Calculated properties

breakdown of CH$_{2}$OH already adsorbed on iridium (100) into CH$_{2}$* and OH*; rev-vdW-DF2; transition-state C–O bond length for the bond being broken: 1.90 Å; abs(ν$_{imag}$) at the TS, rigid slab: 372 cm^-1; net adsorbate charge at the transition state from Bader analysis: -0.29 e; ZPE correction to E$_{a}$,fwd: -0.08 eV